Computed values

## tetragonal (P42/nmc) phase of ZrO2 doped with Gd on 6.25% of cation sites, with 1.56% of the O sites vacant for charge compensation, -1% biaxial strain relative to the polar phase's (001) plane, lowest-energy orientation for this phase, one Zr30Gd2O63 SQS cell
r2SCAN+rVV10 results
remark: not checked against measurements
orientationally averaged ε_∞: 5.04

## Pb-doped monoclinic ZrO2 (P21/c) with Pb on 3.12% of cation sites and charge-compensating vacancies on 1.56% of O sites, zero stress, one Zr31PbO63 special quasirandom structure (SQS)
r2SCAN+rVV10 results
remark: not checked against measurements
orientationally averaged ε_∞: 4.97

## tetragonal (P42/nmc) phase of Hf0.5Zr0.5O2 doped with Y on 6.25% of cation sites, with 1.56% of the O sites vacant for charge compensation, +1% biaxial strain relative to the polar phase's (111) plane, lowest-energy orientation for this phase, one Hf15Zr15Y2O63 SQS cell
PBEsol results
remark: not checked against measurements; the tetragonal cell is distorted, and is tetragonal only on average
orientationally averaged ε_∞: 5.25

## Pca2₁ HfO2 with Y on 12.5% and Nb on 12.5% of the cation sites, zero stress, one Hf24Y4Nb4O64 special quasirandom structure (SQS)
r²SCAN results
remark: not checked against measurements
orientationally averaged ε_∞: 4.85

## tetragonal (P42/nmc) phase of HfO2 doped with Ca on 3.12% of cation sites, with 1.56% of the O sites vacant for charge compensation, -3% biaxial strain relative to the polar phase's (111) plane, lowest-energy orientation for this phase, one Hf31CaO63 SQS cell
r²SCAN results
remark: not checked against measurements; the tetragonal cell is distorted, and is tetragonal only on average
orientationally averaged ε_∞: 4.53

## Pca2₁ HfO2 with Y on 6.25% and Ta on 6.25% of the cation sites, zero stress, one Hf28Y2Ta2O64 special quasirandom structure (SQS)
r2SCAN+rVV10 results
remark: not checked against measurements
orientationally averaged ε_∞: 4.76

## tetragonal P42/nmc ZrO2 with Y and Nb substituting 3.12% and 3.12% of the cations, respectively, zero stress, one Zr30YNbO64 special quasirandom structure (SQS)
PBEsol results
remark: not checked against measurements
orientationally averaged ε_∞: 5.59

## Pca21-phase ZrO2 with Ce on 12.5% of cation sites, the Ce dopants taking adjacent cation planes normal to the polar phase's c axis in succession, unstrained Zr28Ce4O64 supercell
HSE06 results
remark: not checked against measurements
orientationally averaged ε_∞: 4.80

## tetragonal (P42/nmc) HfO2 with Ti on 12.5% of the cation sites, clamped to the polar phase's (111) plane at 0% biaxial strain, in its own lowest orientation, one quasi-random Hf28Ti4O64 cell
LDA results
remark: not checked against measurements; the tetragonal cell is distorted, and is tetragonal only on average
orientationally averaged ε_∞: 5.35

## monoclinic (P21/c) Hf0.5Zr0.5O2 with Y on 3.12% of the cation sites and H on 1.56% of the anion sites, stress-free, one quasi-random Zr16Hf15YO63H cell
LDA results
remark: not checked against measurements
orientationally averaged ε_∞: 5.12

## tetragonal (P42/nmc) Hf0.5Zr0.5O2 co-doped with Al on 6.25% and Ce on 3.12% of the cation sites, with compensating vacancies on 1.56% of the O sites, zero stress, one Zr15Hf14Al2CeO63 special quasirandom structure (SQS)
HSE06 results
remark: not checked against measurements; the tetragonal cell is distorted, and is tetragonal only on average; the cell is held, and may deform if free
orientationally averaged ε_∞: 4.49

## cation–anion codoped Pca2₁ Hf0.5Zr0.5O2 (Nb on 6.25% of cation sites, N on 3.12% of anion sites), zero stress, one Hf15Zr15Nb2O62N2 special quasirandom structure (SQS)
LDA results
remark: not checked against measurements
orientationally averaged ε_∞: 5.57

## tetragonal (P42/nmc) HfO2 co-doped with Gd on 12.5% and Ce on 6.25% of the cation sites, with compensating vacancies on 3.12% of the O sites, zero stress, one Hf26Gd4Ce2O62 special quasirandom structure (SQS)
LDA results
remark: not checked against measurements; the tetragonal cell is distorted, and is tetragonal only on average
orientationally averaged ε_∞: 5.28

## tetragonal (P42/nmc) phase of HfO2 doped with Ba on 3.12% of cation sites, with 1.56% of the O sites vacant for charge compensation, +1% biaxial strain relative to the polar phase's (001) plane, lowest-energy orientation for this phase, one Hf31BaO63 SQS cell
LDA results
remark: not checked against measurements; the tetragonal cell is distorted, and is tetragonal only on average
orientationally averaged ε_∞: 5.12

## polar orthorhombic (Pca21) HfO2 with Ce on 12.5% of the cation sites, with the dopants filling adjacent cation planes in turn, normal to the polar phase's c axis, stress-free, Hf28Ce4O64 cell
r²SCAN results
remark: not checked against measurements
orientationally averaged ε_∞: 5.00

## tetragonal (P42/nmc) phase of HfO2 doped with Sc on 12.5% of cation sites, with 3.12% of the O sites vacant for charge compensation, -2% biaxial strain relative to the polar phase's (001) plane, lowest-energy orientation for this phase, one Hf28Sc4O62 SQS cell
r2SCAN+rVV10 results
remark: not checked against measurements; the tetragonal cell is distorted, and is tetragonal only on average
orientationally averaged ε_∞: 4.70

## cerium-doped Hf0.25Zr0.75O2 in the polar Pca2_1 phase, Ce on 3.12% of cation sites, zero stress, one Zr24Hf7CeO64 special quasirandom structure (SQS)
r2SCAN+rVV10 results
remark: not checked against measurements
orientationally averaged ε_∞: 5.05

## tetragonal (P42/nmc) phase of Hf0.5Zr0.5O2 doped with Co on 9.38% of cation sites, with 4.69% of the O sites vacant for charge compensation, zero stress, one Zr15Hf14Co3O61 special quasirandom structure (SQS)
r²SCAN results
remark: not checked against measurements; the tetragonal cell is distorted, and is tetragonal only on average
orientationally averaged ε_∞: 4.85

## tetragonal (P42/nmc) phase of ZrO2 doped with Sc on 6.25% of cation sites, with 1.56% of the O sites vacant for charge compensation, -2% biaxial strain relative to the polar phase's (111) plane, lowest-energy orientation for this phase, one Zr30Sc2O63 SQS cell
r2SCAN+rVV10 results
remark: not checked against measurements
orientationally averaged ε_∞: 5.05

## tetragonal (P42/nmc) ZrO2 with Al on 12.5% of the cation sites and W on 6.25% of the cation sites, stress-free, one quasi-random Zr26Al4W2O64 cell
LDA results
remark: not checked against measurements; the tetragonal cell is distorted, and is tetragonal only on average
orientationally averaged ε_∞: 5.39

## Pca2₁ Hf0.5Zr0.5O2 with La on 6.25% and Ta on 6.25% of the cation sites, zero stress, one Hf14Zr14La2Ta2O64 special quasirandom structure (SQS)
PBEsol results
remark: not checked against measurements
orientationally averaged ε_∞: 5.37

## tetragonal (P42/nmc) phase of HfO2 doped with Y on 6.25% of cation sites, with 1.56% of the O sites vacant for charge compensation, -1% biaxial strain relative to the polar phase's (111) plane, lowest-energy orientation for this phase, one Hf30Y2O63 SQS cell
LDA results
remark: not checked against measurements; the tetragonal cell is distorted, and is tetragonal only on average
orientationally averaged ε_∞: 5.13

## tetragonal-phase HfO2 with space group P42/nmc, ε_xx = ε_yy = -3% referred to the polar phase's (111) plane, this phase's own lowest-energy orientation
PBEsol results
remark: not checked against measurements; the tetragonal cell is distorted, and is tetragonal only on average
orientationally averaged ε_∞: 4.86

## Sb-doped monoclinic ZrO2 (P21/c) with Sb on 18.8% of cation sites and charge-compensating vacancies on 4.69% of O sites, zero stress, one Zr26Sb6O61 special quasirandom structure (SQS)
LDA results
remark: not checked against measurements
orientationally averaged ε_∞: 5.66